Computed values

harmonic transition-state theory on optB88-vdW//rev-vdW-DF2 gives the reaction RuCp2* → Ru(Cp)* + (Cp)* on Ru(0001) precovered with 10.1 O per nm² (surface cell area 1.59 nm²) (remark: the same calculation in rev-vdW-DF2 missed its lab check on clean surfaces' barriers; includes a transfer of charge that depends on the cell, and is probably overstated; DFT didn't follow the whole path; may be too fast, as any rise to the separated fragments isn't counted) a log10(k1/s⁻¹), forward step, T = 200 °C of -6.0, a log10(k1/s⁻¹), forward step, T = 300 °C of -2.7 and a log10(k1/s⁻¹), forward step, T = 400 °C of -0.4.
harmonic transition-state theory on optB88-vdW//rev-vdW-DF2 predicts that BH2OC(CH3)(CHC(CH3)(O))(ads) → BHOC(CH3)(CHC(CH3)(O))(ads) + H(ads) on Rh(211) (remark: the same calculation in rev-vdW-DF2 missed its lab check on barriers) has a log10(k1/s⁻¹), forward step, T = 200 °C of 10.8, a log10(k1/s⁻¹), forward step, T = 300 °C of 11.3, a log10(k1/s⁻¹), forward step, T = 400 °C of 11.6 and a log10 of the fraction of gas-phase collisions with the surface that lead to reaction at 300 °C of 0.0.
harmonic transition-state theory on RPBE//rev-vdW-DF2 gives the CHC* + O* → C2* + OH* step on the (111) surface of Mo a log10 of the site-normalized forward rate constant in s⁻¹ at unit coverages, 200 °C of 5.2, a log10 of the site-normalized forward rate constant in s⁻¹ at unit coverages, 300 °C of 6.6, a log10 of the site-normalized forward rate constant in s⁻¹ at unit coverages, 400 °C of 7.5 and a log10 of the site-normalized backward rate constant in s⁻¹ at unit coverages, 300 °C of 6.9.
harmonic transition-state theory on rev-vdW-DF2 gives the reaction Ir(Me-amd)(CO)2* + H* → Ir(CO)2* + HMe-amd* on Ir(111) (HMe-amd: N,N'-dimethylacetamidine, Me-amd: N,N'-dimethylacetamidinate) (remark: this method missed its lab check on barriers; DFT didn't follow the whole path) a log10 of the site-normalized forward rate constant in s⁻¹ at unit coverages, 200 °C of -1.6, a log10 of the site-normalized forward rate constant in s⁻¹ at unit coverages, 300 °C of 0.3, a log10 of the site-normalized forward rate constant in s⁻¹ at unit coverages, 400 °C of 1.7 and a log10 of the site-normalized backward rate constant in s⁻¹ at unit coverages, 300 °C of 4.1.
harmonic transition-state theory on RPBE//rev-vdW-DF2 gives the cleavage of adsorbed CH3CH into adsorbed CH3C and one H adatom on the Si-terminated (021) face of TiSi2 in the C49 structure (lattice constants ordered a < c < b) a log10(k1/s⁻¹), forward step, T = 200 °C of 5.8, a log10(k1/s⁻¹), forward step, T = 300 °C of 7.0, a log10(k1/s⁻¹), forward step, T = 400 °C of 7.9 and a log10 of the site-normalized backward rate constant in s⁻¹ at unit coverages, 300 °C of 3.9.